{"formula": "the reaction Ni(tmeda)Cl2* + Al(CH3)2Cl* → Ni(tmeda)Cl* + Al(CH3)2Cl2* on Al/Ni-terminated NiAl(110)", "case": "tmeda: tetramethylethylenediamine", "xc": "optB88-vdW//rev-vdW-DF2", "remark": "this method puts whole depositions too far uphill", "energy of reaction with all species adsorbed separately [eV]": -0.93}
{"formula": "amorphous In-Ga-Zn oxide (In:Ga:Zn = 4:2:3)", "case": "O atom (bonded to 1 In, 1 Ga and 1 Zn at 1.83 to 2.11 Å), defect-free, quenched sample 6", "xc": "LAK on r2SCAN geometries", "remark": "such values missed their lab check; a learned potential made the glass; the sign means little, as η is near 1", "¹⁷O C_Q [MHz]": 4.14}
{"formula": "Si", "case": "gold–hydrogen complex (Au_{Si}–Hᵢ), spin-polarized, total moment 1 μB at charge state +1 and 2 μB at charge state 0", "xc": "r2SCAN", "remark": "the spin is unsure; the carrier changes its orbital on the way; such barriers missed their lab check, and real ones can be far lower", "Marcus activation energy for electron capture by the defect in charge state +1 [eV]": 1.92, "Marcus barrier height for hole trapping at the defect with charge 0 [eV]": 0.00}
{"formula": "SiC", "sg": "P6₃mc, #186", "case": "4H, (0001)[21̄1̄0] shear, all other stress components relaxed", "xc": "PBEsol", "remark": "the same calculation in r2SCAN missed its lab check", "ideal shear strength (ISS) taken as the first peak in true stress [GPa]": 29.9}
{"formula": "amorphous indium gallium oxide with an atomic In:Ga ratio of 1:5", "case": "Ga atom (bonded to 4 O at 1.81 to 1.87 Å), sample 2, generated by quenching, no defect introduced", "xc": "HSE06 on r2SCAN geometries", "remark": "such values missed their lab check; a learned potential made the glass", "NQCC C_Q for Ga-71 [MHz]": 22.6}
{"formula": "electron-impact ionization of [AlH₃]2(g) with fragmentation (ion: AlH₃⁺, neutral: AlH₃, outgoing electrons: 2)", "xc": "r2SCAN-D4//ωB97X-D3(BJ)", "remark": "not checked against measurements", "thermodynamic threshold (T = 0 K) [eV]": 11.75}
{"formula": "initial complex formed between PtCl₂(CO) and NH₃ in the gas phase before the oxidative-addition step that yields PtH(NH₂)Cl₂(CO)", "case": "S = 0", "xc": "PW6B95-D3(BJ)//ωB97X-D3(BJ)", "remark": "not checked against measurements", "enthalpy relative to the separated reactants at 298 K [kJ mol⁻¹]": -193.7}
{"formula": "single Co atom on freestanding pristine monolayer 1T-ZrS₂", "case": "adsorption geometry, 48-atom sheet under periodic boundary conditions", "xc": "r2SCAN+rVV10", "remark": "the spin state depends on the k-mesh", "highest occupied level relative to vacuum on the atom side [eV]": -5.18, "LUMO energy relative to the vacuum level on the atom's side [eV]": -5.06}